Computed values

When the (010) facet of Ge2N2O (Cmc2_1, orthorhombic) (11.7 Å thick) is calculated with HSE06@PBE, the calculated smallest direct gap is 3.008 eV.